DFT results

2H-tungsten ditelluride was studied in r2SCAN+D4, where its lattice thermal conductivity along the most conductive direction at 300 K (BTE, r2SCAN) equals 23.93 W m-1 K-1.
Within r²SCAN, B4 magnesium selenide is found to have a lattice thermal conductivity along the most conductive direction at 300 K (BTE, r2SCAN) of 27.61 W m-1 K-1.
Within r²SCAN, ZnCu2GeSeS3 in Cm is found to have a lattice thermal conductivity along the most conductive direction at 300 K (BTE, r2SCAN) of 8.36 W m-1 K-1.
Within r2SCAN+rVV10, CdMgS2 in P-4m2 is found to have a lattice thermal conductivity along the most conductive direction at 300 K (BTE, r2SCAN) of 12.38 W m-1 K-1.
Within r2SCAN+rVV10, Zn2MgS3 in Cmc2_1 is found to have a lattice thermal conductivity along the most conductive direction at 300 K (BTE, r2SCAN) of 17.01 W m-1 K-1.
Within r²SCAN, GeSiS4 in I-4 is found to have a lattice thermal conductivity along the most conductive direction at 300 K (BTE, r2SCAN) of 11.09 W m-1 K-1.
Within r²SCAN, zinc rhodium oxide in Fd-3m is found to have a lattice thermal conductivity along the most conductive direction at 300 K (BTE, r2SCAN) of 52.54 W m-1 K-1.
CdMg2Se3 in Cmc2_1 (temperature: 300) was studied in r²SCAN, where its lattice thermal conductivity along the most conductive direction at 300 K (BTE, r2SCAN) equals 6.68 W m-1 K-1, its isotopically pure average lattice thermal conductivity at 300 K (r2SCAN, BTE) equals 6.09 W m-1 K-1, its relative weight of four-phonon processes in the scattering of heat-conducting phonons at 300 K (r2SCAN Boltzmann transport) equals 14.7 %, its phonon mean free path at 50% cumulative lattice thermal conductivity at 300 K (BTE, r2SCAN) equals 128.2 nm, its phononic thermal conductivity κph parallel to the crystallographic a axis at 300 K from the BTE at the r2SCAN level equals 5.24 W m-1 K-1 and its lattice thermal cond. κ_latt ∥ b (T = 300 K, r2SCAN, Boltzmann eq.) equals 5.76 W m-1 K-1.